DFT (PBEsol) run on ordered Hg0.5Zn0.5Se(010) surface (Cm), 10.3 Å film finished: E_vac − E_VBM = 5.45 eV
SCAN run on rubidium lithium selenide (RbLiSe) (P4/nmm), (100) surface plane, 16.0 Å film finished: E_vac − E_VBM = 4.12 eV
PBEsol+D3 run on copper mercury indium selenide (CuHg2InSe4) (Cm), (010) surface plane, 8.4 Å film finished: E_vac − E_VBM = 4.92 eV
HSE06 hybrid DFT run on MgAg2SiS4 (I-42m), (100) surface, 8.2 Å film finished: E_vac − E_VBM = 6.27 eV
HSEsol run on SrIn2P2 (R-3m), (11-20) surface, 8.2 Å film finished: E_vac − E_VBM = 3.83 eV
HSE12 run on SnGe4Se2Te3(11-20) surface (R3m), 4.1 Å film finished: E_vac − E_VBM = 5.16 eV
DFT (PBEsol) run on ZrO2 (Pca21), (110) surface, 10.9 Å film finished: E_vac − E_VBM = 5.68 eV
HISS run on BiAsS3(010) surface (Pnma), 3.8 Å film finished: E_vac − E_VBM = 6.41 eV
r2SCAN meta-GGA run on GeSbTe (Pnna), sheet, 1 layer finished: E_vac − E_VBM = 5.21 eV
HSEsol+SOC run on radium oxide, (11-20) thin film, about 12 Å thick finished: E_vac − E_VBM = 2.63 eV
r2SCAN+rVV10 run on stannous bromide (P-3m1), freestanding sheet, 1 layer finished: E_vac − E_VBM = 6.66 eV
r2SCAN meta-GGA run on rubidium copper oxide (RbCuO2) (Cmcm), (100) surface plane, 7.3 Å film finished: E_vac − E_VBM = 3.77 eV
HISS run on ordered W0.4Mo0.6Se2, P at the Se position (site 2 of 5) in a sheet, 1 in 20 finished: E_vac − E_VBM = 5.69 eV
DFT (PBEsol) run on Ba-Mg-Bi compound BaMg2Bi2 (I4/mmm), (101) surface plane, 4.4 Å film finished: E_vac − E_VBM = 3.82 eV
HSEsol run on ordered K0.8Na0.2At(11-20) surface (R-3m), 10.0 Å film finished: E_vac − E_VBM = 5.86 eV
r2SCAN+rVV10 run on scandium orthotantalate(100) surface (Pmn21), 3.9 Å film finished: E_vac − E_VBM = 7.93 eV
MS-PBEl run on lithium rhenium nitride (Li5ReN4) (Pmmn), (010) surface plane, 6.7 Å film finished: E_vac − E_VBM = 3.87 eV
DFT (PBEsol) run on vanadium tin oxide (V2SnO6) (P-31m), (11-20) surface plane, 4.9 Å film finished: E_vac − E_VBM = 6.74 eV
rVV10 run on Mo2VSe5Te (Cm), freestanding sheet, 1 layer (remark: doubtful) finished: E_vac − E_VBM = 5.50 eV
HISS run on GaAlPSb (Cm), (010) surface, 10.2 Å film finished: E_vac − E_VBM = 5.38 eV
DFT-LDA run on ordered InTe0.5S0.5 (R3m), freestanding sheet, 1 layer (remark: doubtful) finished: E_vac − E_VBM = 5.86 eV
HISS run on uranyl metaborate, Be at the B position in a sheet, 1 in 6 finished: E_vac − E_VBM = 9.89 eV
r2SCAN meta-GGA run on Sr2SbBr(11-20) surface (R-3m), 9.5 Å film finished: E_vac − E_VBM = 3.82 eV
DFT (PBEsol) run on Sb6S2Te7(100) surface (C2/m), 8.3 Å film finished: E_vac − E_VBM = 4.81 eV